Formula & Space group & System & Functional & Remark & Result \\
\hline
Sc$_{3}$ZnN$_{2}$ & P6$_{3}$/mmc & Cd$_{\mathrm{Zn}}$ center, substitution level 1/8 & r2SCAN+SOC & doubtful: it includes the strain energy of another functional's geometry & substitution energy E$_{sub}$ -0.11 eV \\
InAlGaBP4 & Pm & - & DFT (PBEsol) & - & shear sound speed (polycrystalline) 3.611 km/s; Θ$_{D}$ (elastic) 446.8 K \\
Au$_{2}$CuSn & R3m & Pt$_{\mathrm{Au}}$ center (10-fold site), substitution level 1/16 & HSE06 hybrid DFT & - & average DOS within approximately ±0.4 eV of the Fermi level 0.261 states/eV per atom \\
Mg$_{3}$Ni$_{5}$O$_{8}$ & R$\bar{3}$m & Cu$_{\mathrm{Ni}}$ center (site 1 of 3), substitution level 1/10 & r2SCAN+rVV10 & not the ground state; doubtful: it includes the strain energy of another functional's geometry & substitution energy E$_{sub}$ 0.87 eV \\
Ta$_{2}$Te$_{5}$Se$_{3}$ & Pm & - & HSE06 hybrid DFT & - & calculated band gap E$_{g}$ 0.00 eV \\
InNbO$_{4}$ & P2/c & (010) surface, d$_{slab}$ = 5.8 Å & DFT (PBEsol) & - & IP 7.22 eV \\
Hf$_{2}$TiSiC$_{4}$ & P3m1 & (11$\bar{2}$0) surface, d$_{slab}$ = 8.5 Å & r2SCAN meta-GGA & - & IP 3.66 eV \\
Ni$_{10}$PbSiAs$_{2}$ & I4/mmm & - & DFT (PBEsol) & - & average DOS within approximately ±0.4 eV of the Fermi level 0.561 states/eV per atom; frequency of the highest optical mode at Γ in the computed cell 324.0 cm⁻¹ \\
Pd$_{8}$Au$_{3}$ & C2/m & (100) surface, d$_{slab}$ = 8.5 Å & SG4 & - & WF 4.93 eV \\
MnIr5 & Cmmm & (010) surface, 11.4 Å film & DFT (PBEsol) & - & WF 5.44 eV \\
LaY5As5P & Cm & - & DFT (PBEsol) & - & E$_{f}$ -1.58 eV per atom \\
Rh$_{3}$Al$_{4}$ & R$\bar{3}$m & - & DFT-LDA & doubtful: it includes the strain energy of another functional's geometry & E$_{f}$ -0.92 eV per atom \\
orthorhombic LaYO3 & Pnma & - & OFR2 & doubtful: it includes the strain energy of another functional's geometry & E$_{f}$ -3.62 eV per atom \\
Ti$_{5}$Ru$_{6}$Sb & Immm & (001) surface, d$_{slab}$ = 19.6 Å & HSE06 hybrid DFT & - & calculated band gap E$_{g}$ 0.00 eV \\
NiSn & P6$_{3}$/mmc & (11$\bar{2}$0) surface, d$_{slab}$ = 13.7 Å & DFT-LDA & - & WF 4.77 eV \\
LiH2SeI & Pmma & neutral I vacancy, 40-atom cell, from the pure elements & TM & doubtful: it includes the strain energy of another functional's geometry & E$_{form}$ 3.00 eV \\
antifluorite Li$_{2}$O & - & Fe$_{\mathrm{Li}}$ center, substitution level 1/32 & PBEsol+DMFT & - & largest local d moment surviving at long times in the paramagnet 2.858 Bohr magnetons; largest instantaneous d-shell magnetic moment 2.885 Bohr magnetons \\
Sc$_{3}$HfCu$_{2}$ & P4/mmm & - & r2SCAN meta-GGA & - & a 3.217 Å; cell parameter along the c axis 11.03 Å; D$_{calc}$ 6.405 g/cm^3; average nearest-neighbor distance 2.866 Å; smallest interatomic separation 2.791 Å \\
RaMnSbF & P4/nmm & (100) surface, d$_{slab}$ = 4.5 Å & HSE06 hybrid DFT & not the ground state & WF 3.23 eV \\
YSc$_{2}$InN & P4/mmm & neutral V$_{\mathrm{In}}$ center, 30-atom supercell & DFT (PBEsol) & - & average DOS within approximately ±0.4 eV of the Fermi level 0.660 states/eV per atom \\
double perovskite Ca2FeOsO6 & P21/c & - & mBEEF & doubtful: the moment doesn't fit the electron count, so bands are partly filled on this k-mesh & highest spin magnetic moment among all atomic sites 4.074 Bohr magnetons \\
Mg$_{2}$InBi & P4/mmm & As$_{\mathrm{Bi}}$ center, substitution level 1/8 & r2SCAN meta-GGA & - & average DOS within approximately ±0.4 eV of the Fermi level 0.348 states/eV per atom \\
BeCdSe$_{2}$ & Pmn2$_{1}$ & - & PET-MAD-S 1.6 (machine-learned potential) & - & E$_{f}$ -0.81 eV per atom \\
CrIrNi & P2$_{1}$/m & - & DFT (PBEsol) & - & Θ$_{D}$ (elastic) 454.1 K \\